First-principles data

r2SCAN run on cubic perovskite lead metagermanate finished: effective hole mass mh* along the direction of largest mass = 0.62 m_0, splitting between the top two valence bands at the VBM = 1.47 eV, minimum energy separation to the next conduction band for states near the CBM = 5.00 eV, closest approach in energy of the top valence band to the next lower band around the VBM = 1.29 eV
r2SCAN+rVV10 run on monoclinic TlGeIBr₂ (Cm) finished: effective hole mass mh* along the direction of largest mass = 0.17 m_0, splitting between the top two valence bands at the VBM = 1.89 eV, minimum energy separation to the next conduction band for states near the CBM = 0.28 eV, closest approach in energy of the top valence band to the next lower band around the VBM = 1.80 eV, splitting between the spin-up and spin-down conduction band minima = 0.00 eV, energy separation between the VBM and the opposite-spin valence band edge = 0.00 eV